DFT results

Calculations on Sr-site La in SrCaSiO$_{4}$ (space group #62) with the study of a defect (r²SCAN, against HSE06's band edges, with one trapped carrier's self-interaction removed) yield an E$_{f}$(defect) at E$_{F}$ = (E$_{V}$ + E$_{C}$)/2 for the most favorable chemical potentials of -1.24 eV. With the study of a defect (r²SCAN, against HSE06's band edges, with one trapped carrier's self-interaction removed), we obtain for Zn-site Cu in ZnAlAsS (space group #29) an E$_{f}$(defect) at E$_{F}$ = (E$_{V}$ + E$_{C}$)/2 for the most favorable chemical potentials of 0.22 eV. Calculations on interstitial Cu in pyrochlore Lu2Ge2O7 (space group Fd-3m) with the study of a defect (r²SCAN, against HSE06's band edges, with one trapped carrier's self-interaction removed) yield an E$_{f}$(defect) at E$_{F}$ = (E$_{V}$ + E$_{C}$)/2 for the most favorable chemical potentials of 3.71 eV and an E$_{f}$(Cu_i) at E$_{F}$ = E$_{VBM}$ + E$_{g}$/2 with μ_Cu at its elemental value of 3.71 eV. With the study of a defect (r²SCAN+rVV10, against HSE06's band edges), we obtain for Sn-site Al in ZnGaSnSb$_{3}$ (zinc gallium tin antimonide) (space group #44) an E$_{f}$(defect) at E$_{F}$ = (E$_{V}$ + E$_{C}$)/2 for the most favorable chemical potentials of -0.20 eV. With the study of a defect (r²SCAN, against HSE06's band edges), we obtain for the H interstitial in Sr$_{4}$Bi$_{2}$O (strontium bismuth oxide) (space group #139) an E$_{f}$(defect) at E$_{F}$ = (E$_{V}$ + E$_{C}$)/2 for the most favorable chemical potentials of 1.04 eV. With the study of a defect (r²SCAN, against HSE06's band edges), we obtain for the F interstitial in Al$_{2}$WO$_{6}$ (aluminum tungsten oxide) (space group #150) an E$_{f}$(defect) at E$_{F}$ = (E$_{V}$ + E$_{C}$)/2 for the most favorable chemical potentials of 3.90 eV and an E$_{f}$(F_i) at E$_{F}$ = E$_{VBM}$ + E$_{g}$/2 with μ_F at its elemental value of 0.94 eV. Calculations on the H interstitial in In$_{2}$AlAs$_{3}$ (indium aluminum arsenide) (space group #9) with the study of a defect (r²SCAN+rVV10, against HSE06's band edges) yield an E$_{f}$(defect) at E$_{F}$ = (E$_{V}$ + E$_{C}$)/2 for the most favorable chemical potentials of 1.76 eV. With the study of a defect (r²SCAN, against HSE06's band edges), we obtain for Ta-site Hf in sulvanite-type Cu$_{3}$TaSe$_{4}$ an E$_{f}$(defect) at E$_{F}$ = (E$_{V}$ + E$_{C}$)/2 for the most favorable chemical potentials of 0.03 eV. With the study of a defect (r²SCAN, against HSE06's band edges, with one trapped carrier's self-interaction removed), we obtain for the Na interstitial in ZnSiO$_{3}$ ilmenite an E$_{f}$(defect) at E$_{F}$ = (E$_{V}$ + E$_{C}$)/2 for the most favorable chemical potentials of 1.85 eV and an E$_{f}$(Na_i) at E$_{F}$ = E$_{VBM}$ + E$_{g}$/2 with μ_Na at its elemental value of 0.27 eV. Calculations on the H interstitial in MgIn$_{4}$SnTe$_{4}$I$_{3}$Br (space group #156) with the study of a defect (r²SCAN+rVV10, against HSE06's band edges) yield an E$_{f}$(defect) at E$_{F}$ = (E$_{V}$ + E$_{C}$)/2 for the most favorable chemical potentials of 1.31 eV. Calculations on C-site B in KTlCS$_{3}$ (space group #9) with the study of a defect (r²SCAN+rVV10, against HSE06's band edges, with one trapped carrier's self-interaction removed) yield an E$_{f}$(defect) at E$_{F}$ = (E$_{V}$ + E$_{C}$)/2 for the most favorable chemical potentials of -0.35 eV. Calculations on P on S's site in LiAgAl2S4 (space group I-4) with the study of a defect (r²SCAN, against HSE06's band edges) yield an E$_{f}$(defect) at E$_{F}$ = (E$_{V}$ + E$_{C}$)/2 for the most favorable chemical potentials of 1.30 eV. Calculations on S-site P in AgCu$_{3}$TiS$_{4}$ (silver copper titanium sulfide) (space group #215) with the study of a defect (r²SCAN, against HSE06's band edges) yield an E$_{f}$(defect) at E$_{F}$ = (E$_{V}$ + E$_{C}$)/2 for the most favorable chemical potentials of 0.90 eV. Calculations on P on S's site in LuAgS2 (space group P3m1) with the study of a defect (r²SCAN, against HSE06's band edges) yield an E$_{f}$(defect) at E$_{F}$ = (E$_{V}$ + E$_{C}$)/2 for the most favorable chemical potentials of 1.58 eV. Calculations on interstitial H (H_i) in Cu2MgSiTe4 (space group Pmn21) with the study of a defect (r²SCAN+rVV10, against HSE06's band edges) yield an E$_{f}$(defect) at E$_{F}$ = (E$_{V}$ + E$_{C}$)/2 for the most favorable chemical potentials of 1.40 eV. Calculations on the H interstitial in Ga$_{3}$MoTe$_{5}$ (gallium molybdenum telluride) (space group #149) with the study of a defect (r²SCAN+rVV10, against HSE06's band edges) yield an E$_{f}$(defect) at E$_{F}$ = (E$_{V}$ + E$_{C}$)/2 for the most favorable chemical potentials of 1.55 eV. With the study of a defect (r²SCAN, against HSE06's band edges), we obtain for Cu-site Ni in Cu$_{6}$Mg$_{3}$As$_{4}$S$_{12}$ (space group #146) an E$_{f}$(defect) at E$_{F}$ = (E$_{V}$ + E$_{C}$)/2 for the most favorable chemical potentials of 0.56 eV. With the study of a defect (r²SCAN+rVV10, against HSE06's band edges), we obtain for Ga-site Zn in GaC$_{2}$H$_{6}$TeBr (space group #1) an E$_{f}$(defect) at E$_{F}$ = (E$_{V}$ + E$_{C}$)/2 for the most favorable chemical potentials of 0.52 eV. Calculations on Al-site vanadium in Al$_{5}$P$_{3}$Te$_{3}$ (space group #9) with the study of a defect (r²SCAN, against HSE06's band edges) yield an E$_{f}$(defect) at E$_{F}$ = (E$_{V}$ + E$_{C}$)/2 for the most favorable chemical potentials of 1.18 eV. With the study of a defect (r²SCAN+rVV10, against HSE06's band edges), we obtain for the H interstitial in BC$_{2}$N (space group #160) an E$_{f}$(defect) at E$_{F}$ = (E$_{V}$ + E$_{C}$)/2 for the most favorable chemical potentials of 5.09 eV. Calculations on the H interstitial in chalcopyrite CuBTe$_{2}$ with the study of a defect (r²SCAN+rVV10, against HSE06's band edges) yield an E$_{f}$(defect) at E$_{F}$ = (E$_{V}$ + E$_{C}$)/2 for the most favorable chemical potentials of 0.91 eV. With the study of a defect (r²SCAN, against HSE06's band edges, with one trapped carrier's self-interaction removed), we obtain for Be on Al's site in InAlS3 (space group P61) an E$_{f}$(defect) at E$_{F}$ = (E$_{V}$ + E$_{C}$)/2 for the most favorable chemical potentials of 0.56 eV. With the study of a defect (r²SCAN+rVV10, against HSE06's band edges), we obtain for the H interstitial in ordered Mg$_{0.5}$Cd$_{1.5}$Sb$_{4}$SiBr$_{8}$ (space group #156) an E$_{f}$(defect) at E$_{F}$ = (E$_{V}$ + E$_{C}$)/2 for the most favorable chemical potentials of 1.44 eV. With the study of a defect (r²SCAN, against HSE06's band edges), we obtain for O-site N in anhydrous carnotite (KUVO$_{6}$) an E$_{f}$(defect) at E$_{F}$ = (E$_{V}$ + E$_{C}$)/2 for the most favorable chemical potentials of 3.47 eV. Calculations on interstitial H in In4Se3 (space group Pnnm) with the study of a defect (r²SCAN+rVV10, against HSE06's band edges) yield an E$_{f}$(defect) at E$_{F}$ = (E$_{V}$ + E$_{C}$)/2 for the most favorable chemical potentials of 1.05 eV. Calculations on the H interstitial in BAs (space group #160) with the study of a defect (r²SCAN, against HSE06's band edges, with one trapped carrier's self-interaction removed) yield an E$_{f}$(defect) at E$_{F}$ = (E$_{V}$ + E$_{C}$)/2 for the most favorable chemical potentials of 2.80 eV. Calculations on interstitial H in InAlSiTe4 (space group I222) with the study of a defect (r²SCAN+rVV10, against HSE06's band edges) yield an E$_{f}$(defect) at E$_{F}$ = (E$_{V}$ + E$_{C}$)/2 for the most favorable chemical potentials of 1.63 eV. Calculations on Cd-site Ag in Li$_{2}$CdSiSe$_{4}$ (space group #33) with the study of a defect (r²SCAN, against HSE06's band edges, with one trapped carrier's self-interaction removed) yield an E$_{f}$(defect) at E$_{F}$ = (E$_{V}$ + E$_{C}$)/2 for the most favorable chemical potentials of -0.04 eV. With the study of a defect (r²SCAN, against HSE06's band edges), we obtain for the H interstitial in HgBe$_{7}$Te$_{8}$ (mercury beryllium telluride) (space group #5) an E$_{f}$(defect) at E$_{F}$ = (E$_{V}$ + E$_{C}$)/2 for the most favorable chemical potentials of 1.67 eV. Calculations on P-site Al in MgBeSi$_{2}$P$_{4}$ (space group #82) with the study of a defect (r²SCAN, against HSE06's band edges) yield an E$_{f}$(defect) at E$_{F}$ = (E$_{V}$ + E$_{C}$)/2 for the most favorable chemical potentials of 2.99 eV. Calculations on the H interstitial in K$_{2}$BaAuBO$_{3}$ (space group #194) with the study of a defect (r²SCAN, against HSE06's band edges) yield an E$_{f}$(defect) at E$_{F}$ = (E$_{V}$ + E$_{C}$)/2 for the most favorable chemical potentials of 0.32 eV. Calculations on Se-site As in LiPb$_{3}$SiSe$_{4}$Br$_{3}$ (space group #173) with the study of a defect (r²SCAN, against HSE06's band edges, with one trapped carrier's self-interaction removed) yield an E$_{f}$(defect) at E$_{F}$ = (E$_{V}$ + E$_{C}$)/2 for the most favorable chemical potentials of 0.65 eV and a photon energy at the acceptor emission maximum of 1.69 eV.